{"formula": "rhombohedral Ca2AsI(10-14) on a cubic Si(110) substrate, lattice match 3", "xc": "r²SCAN+rVV10 with HSE06 band edges", "band offset VBM(Ca2AsI) − VBM(Si) [eV]": -0.514, "band offset CBM(Ca2AsI) − CBM(Si) [eV]": 0.474}
{"formula": "tetragonal CsN3(101) on a hexagonal ZnO(10-10) substrate", "xc": "r²SCAN+rVV10 with HSE06 band edges", "band offset VBM(CsN3) − VBM(ZnO) [eV]": -0.896, "band offset CBM(CsN3) − CBM(ZnO) [eV]": 1.99}
{"formula": "I41/amd TiO2(112) on F-43m GaP(100)", "xc": "r²SCAN+rVV10 with HSE06 band edges", "band offset VBM(TiO2) − VBM(GaP) [eV]": -2.58, "band offset CBM(TiO2) − CBM(GaP) [eV]": -1.20}
{"formula": "half-Heusler ThNiSn(110) on an orthorhombic Sb2Se3(100) substrate", "xc": "r²SCAN+rVV10 with HSE06 band edges", "band offset VBM(ThNiSn) − VBM(Sb2Se3) [eV]": 0.788, "band offset CBM(ThNiSn) − CBM(Sb2Se3) [eV]": -0.321}
{"formula": "orthorhombic P2O5(100) on a trigonal SiO2(01-11) substrate", "xc": "r²SCAN+rVV10 with HSE06 band edges", "band offset VBM(P2O5) − VBM(SiO2) [eV]": -0.885, "band offset CBM(P2O5) − CBM(SiO2) [eV]": -1.14}
{"formula": "zinc-blende BeTe(111)B on a trigonal La2O3(0001) substrate, lattice match 2", "xc": "r²SCAN+rVV10 with HSE06 band edges", "band offset VBM(BeTe) − VBM(La2O3) [eV]": 2.29, "band offset CBM(BeTe) − CBM(La2O3) [eV]": -0.604}
{"formula": "Pm-3m Sr3BiN(100) on Pmc21 InGaN2(010) [wurtzite (10-10)]", "xc": "r²SCAN+rVV10 with HSE06 band edges", "band offset VBM(Sr3BiN) − VBM(InGaN2) [eV]": 1.31, "band offset CBM(Sr3BiN) − CBM(InGaN2) [eV]": 0.438}
{"formula": "Fm-3m Rb2S(111) on P-3m1 Ge2Sb2Te5(0001)", "xc": "r²SCAN+rVV10 with HSE06 band edges", "band offset VBM(Rb2S) − VBM(Ge2Sb2Te5) [eV]": -0.172, "band offset CBM(Rb2S) − CBM(Ge2Sb2Te5) [eV]": 2.45}
{"formula": "C2/c LaNbO4(22-1) on C2/m In2Ge2O7(110)", "xc": "r²SCAN+rVV10 with HSE06 band edges", "band offset VBM(LaNbO4) − VBM(In2Ge2O7) [eV]": 0.797, "band offset CBM(LaNbO4) − CBM(In2Ge2O7) [eV]": 2.18}
{"formula": "rhombohedral MgTiO3(01-12) on a cubic SiGe(110) substrate", "xc": "r²SCAN+rVV10 with HSE06 band edges", "band offset VBM(MgTiO3) − VBM(SiGe) [eV]": -4.15, "band offset CBM(MgTiO3) − CBM(SiGe) [eV]": 0.105}
{"formula": "tetragonal Hg2GeSe4(001) on an orthorhombic BaTiO3(100) substrate", "xc": "r²SCAN+rVV10 with HSE06 band edges", "band offset VBM(Hg2GeSe4) − VBM(BaTiO3) [eV]": 1.37, "band offset CBM(Hg2GeSe4) − CBM(BaTiO3) [eV]": -1.03}
{"formula": "orthorhombic SrZnO2(001) on a cubic BAs(111)B substrate", "xc": "r²SCAN+rVV10 with HSE06 band edges", "band offset VBM(SrZnO2) − VBM(BAs) [eV]": -3.46, "band offset CBM(SrZnO2) − CBM(BAs) [eV]": -1.36}
{"formula": "hexagonal SrAs(10-10) on a tetragonal CuGaSe2(101) substrate", "xc": "r²SCAN+rVV10 with HSE06 band edges", "band offset VBM(SrAs) − VBM(CuGaSe2) [eV]": 0.0640, "band offset CBM(SrAs) − CBM(CuGaSe2) [eV]": -0.728}
{"formula": "4H SiC(10-10) on Pmc21 AlGaN2(110) [wurtzite (10-10)], fit 3", "xc": "r²SCAN+rVV10 with HSE06 band edges", "band offset VBM(SiC) − VBM(AlGaN2) [eV]": 1.28, "band offset CBM(SiC) − CBM(AlGaN2) [eV]": 0.0310}
{"formula": "cubic KBr(100) on a TiO2(100) [P4_2/mnm] substrate", "xc": "r²SCAN+rVV10 with HSE06 band edges", "band offset VBM(KBr) − VBM(TiO2) [eV]": 1.38, "band offset CBM(KBr) − CBM(TiO2) [eV]": 3.53}
{"formula": "tetragonal CuInSe2(101) on a tetragonal AgGaSe2(101) substrate", "xc": "r²SCAN+rVV10 with HSE06 band edges", "band offset VBM(CuInSe2) − VBM(AgGaSe2) [eV]": 0.338, "band offset CBM(CuInSe2) − CBM(AgGaSe2) [eV]": -0.309}
{"formula": "F-43m CdTe(110) on P42/m PdS(101)", "xc": "r²SCAN+rVV10 with HSE06 band edges", "band offset VBM(CdTe) − VBM(PdS) [eV]": 0.227, "band offset CBM(CdTe) − CBM(PdS) [eV]": 0.637}
{"formula": "perovskite YScO3(001) on a tetragonal CuInSe2(110) substrate", "xc": "r²SCAN+rVV10 with HSE06 band edges", "band offset VBM(YScO3) − VBM(CuInSe2) [eV]": -2.26, "band offset CBM(YScO3) − CBM(CuInSe2) [eV]": 3.30}
{"formula": "monoclinic InTaO4(110) on a cubic InP(110) substrate", "xc": "r²SCAN+rVV10 with HSE06 band edges", "band offset VBM(InTaO4) − VBM(InP) [eV]": -2.58, "band offset CBM(InTaO4) − CBM(InP) [eV]": 1.40}
{"formula": "orthorhombic CaMnO3(010) on an orthorhombic Ba2ZnBi2(010) substrate", "xc": "r²SCAN+rVV10 with HSE06 band edges", "band offset VBM(CaMnO3) − VBM(Ba2ZnBi2) [eV]": -2.39, "band offset CBM(CaMnO3) − CBM(Ba2ZnBi2) [eV]": -0.515}
{"formula": "orthorhombic Mg2SiO4(101) on a cubic GaAs(100) substrate", "xc": "r²SCAN+rVV10 with HSE06 band edges", "band offset VBM(Mg2SiO4) − VBM(GaAs) [eV]": -3.45, "band offset CBM(Mg2SiO4) − CBM(GaAs) [eV]": 2.02}
{"formula": "C-type Pr2O3(110) on a perovskite GdScO3(100) substrate", "xc": "r²SCAN+rVV10 with HSE06 band edges", "remark": "4f levels left out", "band offset VBM(Pr2O3) − VBM(GdScO3) [eV]": -0.0267, "band offset CBM(Pr2O3) − CBM(GdScO3) [eV]": -1.26}
{"formula": "cubic KBr(100) on a cubic PbTe(100) substrate", "xc": "r²SCAN+rVV10 with HSE06 band edges", "band offset VBM(KBr) − VBM(PbTe) [eV]": -2.61, "band offset CBM(KBr) − CBM(PbTe) [eV]": 2.52}
{"formula": "hexagonal ZnO(11-20) on a monoclinic BiO2(100) substrate", "xc": "r²SCAN+rVV10 with HSE06 band edges", "band offset VBM(ZnO) − VBM(BiO2) [eV]": 0.594, "band offset CBM(ZnO) − CBM(BiO2) [eV]": 0.806}